- ScPb₂NbO₆ in Pmm2, biaxial ε_∥ = -1.5%, (010) plane: r²SCAN (remark: doubtful) hole conductivity effective mass (directional harmonic mean) 0.564 mₑ
- KLaTi₂O₆ in Amm2, +3.38% shear deformation between [100] and [001]: revTPSS theoretical energy gap 2.22 eV
- Sb₂FeGaO₆ in R3, biaxial ε_∥ = -3%, (0001) plane: WC net magnetization 0.50 μ_B/atom
- Na₃As in Fm3̄m, ε = -1.5% along [110], all other strain components zero: optB88-vdW minimum optical phonon frequency ω_min at the Γ point (imaginary modes negative) 96.89 cm⁻¹
- GeSi₃O₈ in Cmmm, biaxial ε_∥ = +0.5%, (001) plane: GGA-PBEsol longest Ge bond length in the first coordination shell 1.908 angstrom, out-of-plane strain ε_⊥ for the (001) orientation -0.274 %
- GaAl2N3 in Cm, +3% uniaxial strain along [100]: GGA-PBE V/N 11.2 Å^3/atom
- PbHgZn₆S₈ in P3m1: PET-MAD-S 1.6 (machine-learned potential) V/N 21.8 Å^3/atom
- Ge₃Sn₃N₈ in P6̄: LDA (remark: doubtful) hole conductivity effective mass (directional harmonic mean) 2.577 mₑ